When SiH(GeH3)2-GeH3 Si-Ge bond oxidation by peracetic acid (PAA) with HF in water, cluster model of SiGe (concerted oxidation pathway, 3 extra explicit waters, 1 mol L⁻¹ pre-associated etchant) is calculated with B3LYP-D4/C-PCM (remark: this method missed its lab check; ωB97M-V's barriers for Ge and SiGe are far above those from measured etch rates), the ΔG(lower → upper point) at T = 25 °C using the barrier-determining pair from ωB97M-V is 109.0 kJ/mol.
When H2O2(aq) oxidation of the Si–C bond of the SiC or SiCO cluster model SiF3–CH2SiH3 (reactants plus 3 explicit H2O, etchant conc. 1 M, multistep oxidative route) is calculated with B3LYP-D4/C-PCM (remark: this method missed its lab check), the ΔG(lower → upper point) at T = 25 °C using the barrier-determining pair from ωB97M-V is 113.6 kJ/mol.
When the aqueous cleavage of the Mo-O bond of MoO2(OH)-OMoO2OH (a cluster model of MoO3) by OH⁻ (no further explicit waters, etchant at 1 mol/L, hydrolysis) is calculated with B3LYP-D4/C-PCM (remark: this method missed its lab check; the metal has fewer neighbors than in many solids, so may react far more easily than its film; the metal may hold too few waters; with so few waters the barrier may be far off; ωB97M-V's barriers on metals are below measured ones; forms with a further bridge, which can be much lower, were left out), the ΔG(lower → upper point) at T = 25 °C using the barrier-determining pair from ωB97M-V is 34.1 kJ/mol.
When In–As bond scission in In(OH)2(H2O)-AsH2, a molecular model of InAs, via acidic hydrolysis with H3O⁺ in water (4 additional explicit water molecules, 1 M etchant, hydrolysis) is calculated with B3LYP-D4/C-PCM (remark: this method missed its lab check; the metal has fewer neighbors than in many solids, so may react far more easily than its film; the metal may hold too few waters; ωB97M-V's barriers on metals are below measured ones), the ΔG(lower → upper point) at T = 25 °C using the barrier-determining pair from ωB97M-V is 92.9 kJ/mol.
We ran B3LYP-D4/C-PCM on acid hydrolysis of the Hf–N bond by aqueous H3O⁺ in the HfF3-NHHf(OH)3 cluster model of an oxidized hafnium nitride surface (3 additional explicit water molecules, 1 M etchant, hydrolysis) (remark: this method missed its lab check; the metal has fewer neighbors than in many solids, so may react far more easily than its film; the metal may hold too few waters; ωB97M-V's barriers on metals are below measured ones; forms with a further bridge, which can be much lower, were left out) and found that its ΔG(lower → upper point) at T = 25 °C using the barrier-determining pair from ωB97M-V is 61.5 kJ/mol.
When the aqueous cleavage of the Ga-O bond of Ga(OH)2(H2O)-OSn(OH)3 (a cluster model of an oxide of In, Ga, Zn or Sn, such as IGZO or ITO) by oxalic acid (3 additional explicit waters, etchant concentration 1 mol/L, via initial coordination of the entering group to the metal) is calculated with B3LYP-D4/C-PCM (remark: this method missed its lab check; the metal has fewer neighbors than in many solids, so may react far more easily than its film; the metal may hold too few waters; ωB97M-V's barriers on metals are below measured ones; forms with a further bridge, which can be much lower, were left out), the ΔG(lower → upper point) at T = 25 °C using the barrier-determining pair from ωB97M-V is 49.3 kJ/mol.
We ran B3LYP-D4/C-PCM on the SiF3-CH2OH cluster (modelling a low-k film, as deposited or after a plasma) undergoing Si-C bond cleavage by OH⁻ in water (associative attack at 1 molar etchant, with 3 more water molecules included explicitly) (remark: this method missed its lab check) and found that its ΔG(lower → upper point) at T = 25 °C using the barrier-determining pair from ωB97M-V is 153.2 kJ/mol.
When neutral Si–Ge bond hydrolysis in SiH2(GeH3)–GeH3 (SiGe cluster model) in water (pure water, 2 explicit water molecules added, direct reaction, no adduct formed) is calculated with B3LYP-D4/C-PCM (remark: this method missed its lab check; rough, as its top isn't a saddle; ωB97M-V's barriers for Ge and SiGe are far above those from measured etch rates), the ΔG(lower → upper point) at T = 25 °C using the barrier-determining pair from ωB97M-V is 137.3 kJ/mol.